Calculated properties

Calculations on orthorhombic Al3As2Sb in Imm2 with SCAN+rVV10 yield an effective mass of electrons of 0.32 mₑ.
Calculations on Zn4Te3Se in Amm2 with r²SCAN+D3(BJ)-ATM yield an effective mass of electrons of 0.16 mₑ.
With r²SCAN, we obtain for triclinic YLaO4 in P1 an effective mass of electrons of 0.69 mₑ.
Calculations on orthorhombic ordered Mg0.2Hg0.4Zn0.4Te in Imm2 with GGA-PBEsol yield an effective mass of electrons of 0.04 mₑ.
With r²SCAN, we obtain for tetragonal Sr4PBiO in I4mm an effective mass of electrons of 0.27 mₑ.
Calculations on monoclinic MnCd2I5Cl in Cm with rVV10 (remark: doubtful) yield an effective mass of electrons of 0.35 mₑ.
With r²SCAN+D3(BJ)-ATM, we obtain for monoclinic LuNbO4 (lutetium orthoniobate) in P21/c (remark: doubtful) an effective mass of electrons of 0.70 mₑ.
With r²SCAN, we obtain for rhombohedral Sn2HgPb2S5 in R-3m an effective mass of electrons of 0.26 mₑ.
With GGA-PBEsol, we obtain for monoclinic PtSrBaO3 in C2/m (remark: doubtful) an effective mass of electrons of 0.42 mₑ.
With AK13, we obtain for CaS2 in I4/mcm an effective mass of electrons of 0.73 mₑ.
Calculations on orthorhombic ordered LuSBr0.5I0.5 in Pmm2 with r²SCAN+rVV10 yield an effective mass of electrons of 0.58 mₑ.
With r²SCAN, we obtain for monoclinic Li3TlKI5 in Cm an effective mass of electrons of 1.65 mₑ.
With HSE, we obtain for tetragonal ordered ZnS0.5Se0.25Te0.25 in P-4m2 an effective mass of electrons of 0.17 mₑ.
Calculations on rhombohedral In3Sc3BN7 in R3m with MGGAC yield an effective mass of electrons of 0.41 mₑ.
With r²SCAN, we obtain for tetragonal GaYCu2Se4 in I-42m an effective mass of electrons of 0.66 mₑ.
With r²SCAN, we obtain for Mg3HgO4 in P3m1 an effective mass of electrons of 0.32 mₑ.
Calculations on rhombohedral B5PAs3Sb in R3m with GGA-PBEsol yield an effective mass of electrons of 0.32 mₑ.
Calculations on GaZrCN in R3m with r²SCAN (remark: doubtful) yield an effective mass of electrons of 0.78 mₑ.
With rMS-RPBEl, we obtain for Cs2SeF2BrCl3 in Fmm2 an effective mass of electrons of 1.57 mₑ.
With r²SCAN, we obtain for Cd4MgSeTe4 in R3m an effective mass of electrons of 0.13 mₑ.
With r²SCAN+rVV10, we obtain for orthorhombic Ga2Fe in Fddd an effective mass of electrons of 4.64 mₑ.
With HSE, we obtain for monoclinic Ga2SrBa2AsP3 in Cm an effective mass of electrons of 0.31 mₑ.
With r²SCAN, we obtain for monoclinic AuLaS2O in P21 an effective mass of electrons of 1.49 mₑ.
With r²SCAN+D3(BJ)-ATM, we obtain for trigonal HgB2C8N8 in P-3m1 an effective mass of electrons of 1.35 mₑ.